Simulation summary

monoclinic SnIrLa4 (C2/c, No. 15) was studied in r²SCAN, where its field gradient Vzz (Ir) equals 27.3 ×10²¹ V/m², its field gradient's asymmetry (Ir) equals 0.69, its quadrupole coupling size (Ir) equals 539 MHz and its highest NQR line (Ir) equals 290 MHz.
Within r2SCAN+U, Na3NiF6 (P21/c) is found to have an energy above hull of 0.0 meV/atom.